First-principles data

- BBi in Cmme: r2SCAN+rVV10 E_form 0.3 eV atom⁻¹